Computed values

compound, symmetry, method, harmonic average of the effective mass of holes over crystal directions [m_e]
Cd3Pb3Se2Te4, "Cm, no. 8", DFT (r2SCAN), 0.801
LaFCl2, R3m, vdW-DF2, 1.169